Calculated properties

Si(001)-(2×1) surface terminated with hydrogen except at the reaction site, gain peak (mostly the Ge-H stretch of GeH bonded to Ge and two Si) in the infrared difference spectrum (after less before, reacting groups only, field normal to the surface, 20 cm-1 line width) of the step SiH3CH3(g) → SiH2CH3* + H* (at the two atoms of one dimer (bare Ge and bare Ge)), simulation cell of 2.4 nm² by r2SCAN+rVV10 (remark: not checked against measurements; this method's intensities are noisy on Si and Ge, and weak ones by twofold or more; the product may have lower forms) => infrared intensity gained (per cell, as that of one line of the same height) 24 km/mol
a-SiO2 with 4.1 surface OH sites per nm², gain peak (mostly the O-H stretch of hydrogen-bonded OH bonded to Si; the lower in wavenumber of 2 such) in the infrared difference spectrum (after less before, reacting groups only, field normal to the surface, 20 cm-1 line width) of the step O-H* + O-Hf(C5H5)(NMe2)2* → (O)2Hf(C5H5)(NMe2)* + HNMe2 (earlier: HfCp(NMe2)3 binds at O-H and loses NMe2 as HNMe2), simulation cell of 1.5 nm² by r2SCAN+rVV10 (remark: not checked against measurements; one small patch, and a learned potential made the glass; the product may have lower forms) => infrared intensity gained (per cell, as that of one line of the same height) 350 km/mol